First-principles data

Pt2Te (P63/mmc), interstitial Si; r²SCAN; binding energy of one added Si atom: 0.75 eV; volume that one added Si atom takes up: 17.0 Å³; change of the cell's net moment with one Si atom added: 0.00 μB
gadolinium pyrosilicate (P2_1/c), Si interstitial (Si_i); r²SCAN (remark: with the framework broken); binding energy of one added Si atom: -4.26 eV
ordered InAs0.875P0.125 (F-43m), Si interstitial defect (Si_i); r2SCAN+rVV10; binding energy of one added Si atom: -3.85 eV; volume that one added Si atom takes up: 22.9 Å³; change of the cell's net moment with one Si atom added: 0.00 μB
GdScO2 (R-3m), Si interstitial defect (Si_i); r²SCAN (remark: may include the filling of a band); binding energy of one added Si atom: -2.18 eV